Calculated properties

| formula | space group | case | method | remark | result |
|---|---|---|---|---|---|
| RuSi | Pm-3m | in uniaxial strain normal to (111), lateral lattice held | r2SCAN | past the first instability in r2SCAN | strain energy (at 27% tensile strain) 517.6 meV/atom; strain energy (at 30% tensile strain) 594.9 meV/atom; strain energy (at 33% tensile strain) 672.2 meV/atom; strain energy (at 36% tensile strain) 749.7 meV/atom; strain energy (at 39% tensile strain) 827.2 meV/atom; strain energy (at 42% tensile strain) 904.7 meV/atom |
| clean GaN(10$\bar{1}$0) slab | - | O atom (in C6O5W; bonded to C; 5.1 Å above the adsorbate-free surface's top heavy atom; one of 2 alike) of reacted W(CO)6 (split into C6O5W (on Ga and N) and O (on Ga)), adsorbed at an areal density of 1.01/nm² | r²SCAN+rVV10 | other products may be lower | bond length O-C 1.14 Å |
| gas-phase reaction Hf(MeCp)2(CH3)2 + Si(OH)(NH2)3 → Hf(OSi(NH2)3)(MeCp)(CH3)2 + MeCpH | - | second reactant: a molecular model of a silanol on nitride; surface modeled: silicon nitride; MeCpH: 1-methylcyclopentadiene | r²SCAN-D4//ωB97X-D3(BJ) | not checked against measurements; the new group bends back onto the metal, which a surface may not allow | reaction enthalpy at 298 K -16.0 kJ/mol |
| Ga1 In1 O4 Zn1 | P2/m, No. 10 | (N$_\text{O}$–N$_\text{O}$) defect complex, Ga and Zn ordered in rows, charge +1, spin 1/2, on the O site with 2 Ga and 2 Zn at a mean 1.99 Å and the O site with 2 Ga and 2 Zn at a mean 1.99 Å, about C2h symmetry, nucleus: Ga with 3 O at 1.80 to 1.87 Å and 1 N at 1.85 Å, 1.85 Å from the atom with the most spin, mean of 2 alike | r²SCAN on HSE06 geometries | the isotropic part lacks core polarization; in a test radical the isotropic part was over 25% off the all-electron value | isotropic ⁶⁹Ga hyperfine coupling a -63.9 MHz; axial ⁶⁹Ga hyperfine coupling b (A∥ = a + 2b) 2.13 MHz |